Calculated properties

- HfZrO<sub>4</sub> (hafnium zirconate) in Pc, monoclinic, aluminum dopant on a hafnium site, net spin 1 μB at charge 0 and 0 μB at charge -1: HSE06 (remark: the same atoms are lower as another defect; such values missed their lab check) effective phonon energy (charge 0, along the 0/-1 configuration coordinate) 30 meV, relaxation energy (charge -1, from the geometry of charge 0) 1.50 eV, Huang Rhys factor (charge -1, from the geometry of charge 0) 39, effective phonon energy (charge -1, along the 0/-1 configuration coordinate) 35 meV, emission width at 0 K (electron capture at charge 0) 0.58 eV